Q: What does r2SCAN give for Sc3Al3C [Fd-3m]?
A: The C_abs/V of a small sphere in water (400–700 nm) is 12 μm²/μm³ and the C_abs/V of a small sphere in water (700–1350 nm) is 6.7 μm²/μm³.

Q: What does r2SCAN give for Zr2Ni6Zn [C2/m]?
A: The C_abs/V of a small sphere in water (400–700 nm) is 14 μm²/μm³ and the C_abs/V of a small sphere in water (700–1350 nm) is 3.7 μm²/μm³.